Calculated properties

Compound & Symmetry & Case & Method & Remark & Effective mass of electrons [m_0] \\
\hline
Zr4Rh4SbAs3 & P-43m & -1.5% uniaxial strain along [001] & HSE06 hybrid DFT & doubtful & 0.32 \\